Computed values

1. CaCu2As2 (P-3m1): GGA-PBEsol atomic volume 19 A^3/atom
2. Fe2AlSi (P4/mmm), -3.6% biaxial strain parallel to (100): GW (G0W0@PBEsol) computed bandgap energy 0.0 eV
3. Ag4OBrI (I4mm), lattice fixed to that of Na4OBrI: HISS computed direct gap Eg,dir 2.974 eV
4. KRb3Br3ClF4 (Amm2): SevenNet-l3i5 (machine-learned potential) G_VRH 6.26 GPa, modulus of elasticity (Hill average) 16.65 GPa, maximum zone-centre vibrational frequency of the computational cell 320.7 cm⁻¹, ΔE_mix vs. Amm2 KRb3Cl4F4 and Amm2 KRb3Br4F4 -2.261 meV/atom, Poisson's ratio (Voigt–Reuss–Hill average) 0.331, polycrystalline P-wave velocity 2.766 km/s